* ScGa (Cmcm): r2SCAN elastic constant (C44) 52.6 GPa, elastic constant (C55) 86.9 GPa, elastic constant (C66) 45.5 GPa
* Au₂P₇ (C2/m, monoclinic): r2SCAN hydrostatic bulk modulus 68.1 GPa